Relaxed structures from a DFT study of CH3CHI adsorbed on Mo(110) precovered with 8.9 Cl per nm²

They can include metastable forms and reference structures, such as a clean host or a free molecule. Learned potentials proposed many of the starting structures, and made any amorphous part.

A slab (C2Cl10H4IMo64), relaxed in rev-vdW-DF2 with the first 32 atoms held:
81
Lattice="10.9074 0 0 -3.6358 10.2836 0 0 0 25" pbc="T T F"
Mo 0 0 6
Mo 2.727 0 6
Mo 5.454 0 6
Mo 8.181 0 6
Mo -0.909 2.571 6
Mo 1.818 2.571 6
Mo 4.545 2.571 6
Mo 7.272 2.571 6
Mo -1.818 5.142 6
Mo 0.909 5.142 6
Mo 3.636 5.142 6
Mo 6.363 5.142 6
Mo -2.727 7.713 6
Mo 0 7.713 6
Mo 2.727 7.713 6
Mo 5.454 7.713 6
Mo 0.909 1.285 8.226
Mo 3.636 1.285 8.226
Mo 6.363 1.285 8.226
Mo 9.089 1.285 8.226
Mo 0 3.856 8.226
Mo 2.727 3.856 8.226
Mo 5.454 3.856 8.226
Mo 8.181 3.856 8.226
Mo -0.909 6.427 8.226
Mo 1.818 6.427 8.226
Mo 4.545 6.427 8.226
Mo 7.272 6.427 8.226
Mo -1.818 8.998 8.226
Mo 0.909 8.998 8.226
Mo 3.636 8.998 8.226
Mo 6.363 8.998 8.226
Mo 2.725 -0.001 10.346
Mo 4.545 2.571 10.414
Mo 3.653 5.138 10.424
Mo 6.366 5.142 10.352
Mo -2.727 7.712 10.415
Mo 5.454 7.692 10.439
Mo 7.263 10.271 10.448
Mo 5.442 0.006 10.499
Mo 8.175 0.015 10.498
Mo 1.826 2.582 10.459
Mo 7.255 2.576 10.499
Mo 9.988 2.579 10.533
Mo 0.897 5.141 10.501
Mo 9.081 5.161 10.502
Mo -0.007 7.722 10.498
Mo 2.723 7.716 10.527
Mo 3.549 1.121 12.516
Mo 5.394 4.075 12.508
Mo 7.041 6.427 12.523
Mo -1.694 9.126 12.517
Mo 9.088 1.276 12.647
Mo 0.009 3.864 12.647
Mo 1.907 6.344 12.585
Mo 3.733 8.958 12.589
Mo 6.407 9.009 12.645
Mo 0.847 1.324 12.692
Mo 6.292 1.354 12.72
Mo 2.753 3.825 12.667
Mo -0.992 6.474 12.727
Mo 8.155 3.894 12.76
Mo 0.926 8.984 12.88
Mo 4.422 6.529 12.988
Cl 4.617 2.506 14.309
Cl -2.646 7.672 14.335
Cl 6.571 4.994 14.523
Cl 10.388 0.291 14.602
Cl 7.867 2.145 14.61
Cl 1.357 2.948 14.576
Cl -1.204 4.737 14.617
Cl 0.772 7.121 14.604
Cl 2.621 9.806 14.604
Cl -0.601 10.066 14.63
C 4.092 7.003 15.159
H 3.133 7.513 15.282
H 5.297 8.727 15.6
C 5.123 7.724 16.017
H 6.09 7.204 16.061
I 3.53 5.184 16.341
H 4.766 7.851 17.052

A slab (C2Cl10H4IMo64), relaxed in rev-vdW-DF2 with the first 32 atoms held:
81
Lattice="10.9074 0 0 -3.6358 10.2836 0 0 0 25" pbc="T T F"
Mo 0 0 6
Mo 2.727 0 6
Mo 5.454 0 6
Mo 8.181 0 6
Mo -0.909 2.571 6
Mo 1.818 2.571 6
Mo 4.545 2.571 6
Mo 7.272 2.571 6
Mo -1.818 5.142 6
Mo 0.909 5.142 6
Mo 3.636 5.142 6
Mo 6.363 5.142 6
Mo -2.727 7.713 6
Mo 0 7.713 6
Mo 2.727 7.713 6
Mo 5.454 7.713 6
Mo 0.909 1.285 8.226
Mo 3.636 1.285 8.226
Mo 6.363 1.285 8.226
Mo 9.089 1.285 8.226
Mo 0 3.856 8.226
Mo 2.727 3.856 8.226
Mo 5.454 3.856 8.226
Mo 8.181 3.856 8.226
Mo -0.909 6.427 8.226
Mo 1.818 6.427 8.226
Mo 4.545 6.427 8.226
Mo 7.272 6.427 8.226
Mo -1.818 8.998 8.226
Mo 0.909 8.998 8.226
Mo 3.636 8.998 8.226
Mo 6.363 8.998 8.226
Mo 5.451 7.713 10.349
Mo 1.817 2.567 10.353
Mo 9.994 2.562 10.448
Mo 3.646 5.152 10.422
Mo 2.731 7.713 10.418
Mo 4.539 10.269 10.443
Mo 7.262 10.271 10.428
Mo 2.714 0.006 10.488
Mo 4.536 2.581 10.496
Mo 7.256 2.589 10.502
Mo -1.818 5.144 10.53
Mo 0.92 5.147 10.452
Mo 6.35 5.15 10.5
Mo -0.02 7.723 10.499
Mo 8.171 7.728 10.512
Mo 1.82 10.281 10.527
Mo 0.979 1.386 12.5
Mo 2.638 3.743 12.495
Mo 4.494 6.702 12.515
Mo 6.076 8.975 12.525
Mo 6.442 1.223 12.615
Mo 8.181 3.827 12.639
Mo -0.875 6.437 12.633
Mo 1.874 6.494 12.637
Mo 1.001 8.954 12.59
Mo 9.057 1.248 12.669
Mo -0.05 3.89 12.711
Mo 5.39 3.969 12.727
Mo 7.251 6.454 12.734
Mo -1.903 9.05 12.746
Mo 3.577 1.298 12.814
Mo 3.489 9.198 13.461
Cl 3.719 5.089 14.319
Cl -3.564 10.22 14.353
Cl 5.241 2.114 14.532
Cl 5.746 7.492 14.532
Cl 2.044 2.403 14.607
Cl 9.491 2.849 14.609
Cl 6.967 4.67 14.617
Cl 0.494 5.571 14.594
Cl -2.086 7.301 14.597
Cl -0.175 9.754 14.597
C 3.953 9.915 15.454
H 4.964 9.544 15.683
I 2.682 8.108 16.047
H 7.711 1.672 16.093
C 7.255 0.73 16.438
H 6.179 0.902 16.549
H 7.673 0.507 17.432

A slab (C2Cl10H4IMo64), relaxed in rev-vdW-DF2 with the first 32 atoms held:
81
Lattice="10.9074 0 0 -3.6358 10.2836 0 0 0 25" pbc="T T F"
Mo 0 0 6
Mo 2.727 0 6
Mo 5.454 0 6
Mo 8.181 0 6
Mo -0.909 2.571 6
Mo 1.818 2.571 6
Mo 4.545 2.571 6
Mo 7.272 2.571 6
Mo -1.818 5.142 6
Mo 0.909 5.142 6
Mo 3.636 5.142 6
Mo 6.363 5.142 6
Mo -2.727 7.713 6
Mo 0 7.713 6
Mo 2.727 7.713 6
Mo 5.454 7.713 6
Mo 0.909 1.285 8.226
Mo 3.636 1.285 8.226
Mo 6.363 1.285 8.226
Mo 9.089 1.285 8.226
Mo 0 3.856 8.226
Mo 2.727 3.856 8.226
Mo 5.454 3.856 8.226
Mo 8.181 3.856 8.226
Mo -0.909 6.427 8.226
Mo 1.818 6.427 8.226
Mo 4.545 6.427 8.226
Mo 7.272 6.427 8.226
Mo -1.818 8.998 8.226
Mo 0.909 8.998 8.226
Mo 3.636 8.998 8.226
Mo 6.363 8.998 8.226
Mo 7.272 2.572 10.344
Mo 5.457 0.002 10.408
Mo -1.817 5.141 10.406
Mo -0.007 7.711 10.352
Mo 8.158 7.726 10.45
Mo 0.019 0.001 10.477
Mo 2.723 0.009 10.478
Mo -0.906 2.566 10.455
Mo 1.824 2.581 10.542
Mo 4.557 2.573 10.471
Mo 0.897 5.143 10.486
Mo 6.367 5.151 10.485
Mo 2.717 7.723 10.498
Mo 5.444 7.707 10.503
Mo 4.559 10.255 10.456
Mo 3.63 5.138 10.562
Mo 6.502 1.386 12.513
Mo 8.104 3.753 12.492
Mo -0.909 6.561 12.508
Mo 0.764 8.891 12.488
Mo 0.895 1.279 12.642
Mo 9.16 1.251 12.597
Mo 2.728 3.853 12.642
Mo 4.54 6.442 12.638
Mo 7.249 6.418 12.645
Mo 3.778 1.258 12.719
Mo -1.962 9.009 12.705
Mo 3.583 9.009 12.671
Mo 5.468 3.836 12.843
Mo -0.094 3.904 12.772
Mo 1.746 6.418 12.832
Mo 6.32 9.009 12.817
Cl 1.903 10.244 14.335
Cl -1.774 5.103 14.359
Cl 2.256 0.449 14.537
Cl -0.447 2.119 14.583
Cl 7.086 2.714 14.591
Cl 1.441 4.669 14.64
Cl 5.837 5.616 14.618
Cl 3.268 7.345 14.603
Cl 0.19 7.569 14.579
Cl 3.965 2.962 14.654
C 5.78 9.018 14.968
H 5.293 8.059 15.152
I 7.813 8.23 15.604
H 7.991 0.147 15.723
C 5.309 9.979 16.043
H 9.641 0.517 16.238
H 5.126 9.455 16.996

A slab (C2Cl10H4IMo64), relaxed in rev-vdW-DF2 with the first 32 atoms held:
81
Lattice="10.9074 0 0 -3.6358 10.2836 0 0 0 25" pbc="T T F"
Mo 0 0 6
Mo 2.727 0 6
Mo 5.454 0 6
Mo 8.181 0 6
Mo -0.909 2.571 6
Mo 1.818 2.571 6
Mo 4.545 2.571 6
Mo 7.272 2.571 6
Mo -1.818 5.142 6
Mo 0.909 5.142 6
Mo 3.636 5.142 6
Mo 6.363 5.142 6
Mo -2.727 7.713 6
Mo 0 7.713 6
Mo 2.727 7.713 6
Mo 5.454 7.713 6
Mo 0.909 1.285 8.226
Mo 3.636 1.285 8.226
Mo 6.363 1.285 8.226
Mo 9.089 1.285 8.226
Mo 0 3.856 8.226
Mo 2.727 3.856 8.226
Mo 5.454 3.856 8.226
Mo 8.181 3.856 8.226
Mo -0.909 6.427 8.226
Mo 1.818 6.427 8.226
Mo 4.545 6.427 8.226
Mo 7.272 6.427 8.226
Mo -1.818 8.998 8.226
Mo 0.909 8.998 8.226
Mo 3.636 8.998 8.226
Mo 6.363 8.998 8.226
Mo 7.272 2.569 10.344
Mo -0.001 7.714 10.345
Mo 5.455 0.006 10.411
Mo -1.818 5.142 10.41
Mo 8.158 7.719 10.443
Mo 0.016 0.006 10.464
Mo 2.719 0.004 10.475
Mo -0.907 2.566 10.455
Mo 1.826 2.583 10.54
Mo 4.553 2.569 10.485
Mo 0.9 5.146 10.488
Mo 6.369 5.148 10.497
Mo 2.724 7.723 10.494
Mo 5.449 7.7 10.497
Mo 4.559 10.255 10.451
Mo 3.631 5.137 10.567
Mo 6.502 1.378 12.52
Mo 8.093 3.718 12.492
Mo -0.889 6.596 12.508
Mo 0.796 8.886 12.489
Mo 9.165 1.233 12.596
Mo 0.893 1.283 12.643
Mo 4.547 6.449 12.639
Mo 2.721 3.853 12.652
Mo 7.285 6.42 12.674
Mo -1.922 9.044 12.655
Mo 3.601 9.01 12.662
Mo 3.747 1.243 12.753
Mo -0.095 3.92 12.754
Mo 1.776 6.427 12.844
Mo 6.372 8.996 12.801
Mo 5.454 3.832 12.856
Cl 9.08 5.155 14.319
Cl 1.865 10.267 14.338
Cl 2.18 0.356 14.557
Cl -0.465 2.13 14.574
Cl 7.066 2.725 14.594
Cl 1.43 4.68 14.645
Cl 5.857 5.636 14.607
Cl 3.318 7.4 14.617
Cl 0.197 7.574 14.569
Cl 3.935 2.936 14.661
C 6.021 8.938 15.031
H 5.472 7.998 15.122
H 8.116 0.092 15.513
C 5.37 9.928 15.988
I 7.829 8.16 16.112
H 9.67 0.468 16.275
H 5.042 9.427 16.914

A slab (Cl10Mo64), relaxed in rev-vdW-DF2 with the first 32 atoms held:
74
Lattice="10.9074 0 0 -3.6358 10.2836 0 0 0 25" pbc="T T F"
Mo 0 0 6
Mo 2.727 0 6
Mo 5.454 0 6
Mo 8.181 0 6
Mo -0.909 2.571 6
Mo 1.818 2.571 6
Mo 4.545 2.571 6
Mo 7.272 2.571 6
Mo -1.818 5.142 6
Mo 0.909 5.142 6
Mo 3.636 5.142 6
Mo 6.363 5.142 6
Mo -2.727 7.713 6
Mo 0 7.713 6
Mo 2.727 7.713 6
Mo 5.454 7.713 6
Mo 0.909 1.285 8.226
Mo 3.636 1.285 8.226
Mo 6.363 1.285 8.226
Mo 9.089 1.285 8.226
Mo 0 3.856 8.226
Mo 2.727 3.856 8.226
Mo 5.454 3.856 8.226
Mo 8.181 3.856 8.226
Mo -0.909 6.427 8.226
Mo 1.818 6.427 8.226
Mo 4.545 6.427 8.226
Mo 7.272 6.427 8.226
Mo -1.818 8.998 8.226
Mo 0.909 8.998 8.226
Mo 3.636 8.998 8.226
Mo 6.363 8.998 8.226
Mo 2.719 0.005 10.356
Mo 4.556 2.57 10.435
Mo 3.659 5.139 10.439
Mo 6.38 5.129 10.362
Mo -2.723 7.702 10.435
Mo 5.464 7.691 10.44
Mo 5.434 0.008 10.502
Mo 8.168 0.01 10.503
Mo -0.903 2.567 10.533
Mo 1.829 2.586 10.469
Mo 7.261 2.56 10.469
Mo -1.812 5.156 10.469
Mo 0.895 5.15 10.503
Mo -0.015 7.728 10.502
Mo 2.695 7.735 10.495
Mo 7.261 10.268 10.469
Mo 3.558 1.109 12.53
Mo 5.522 4.004 12.549
Mo 7.154 6.312 12.549
Mo -1.678 9.131 12.53
Mo 2.732 3.811 12.649
Mo 1.925 6.356 12.591
Mo 3.739 8.921 12.591
Mo 0.844 1.332 12.729
Mo 9.074 1.274 12.656
Mo 8.191 3.849 12.66
Mo 0.005 3.876 12.656
Mo 4.442 6.499 12.662
Mo 6.407 9.008 12.65
Mo 6.287 1.337 12.755
Mo -0.984 6.483 12.754
Mo 0.963 8.96 12.913
Cl 4.59 2.552 14.349
Cl -2.702 7.681 14.347
Cl 10.331 0.279 14.619
Cl 7.813 2.225 14.61
Cl 1.365 3.023 14.62
Cl -1.312 4.748 14.61
Cl 5.668 5.631 14.611
Cl 0.809 7.075 14.639
Cl 2.689 9.732 14.639
Cl -0.574 10.046 14.639
